First-principles data

GGA-PBEsol run on Mo_Ru at the Σ3 (112)[1-10] STGB in CsCl-type RuAl, one segregated atom for every 0.87 nm² of boundary (remark: not checked against measurements) finished: min E_seg vs. substitutional solute in bulk RuAl (E_seg < 0: segregation favored) = -0.69 eV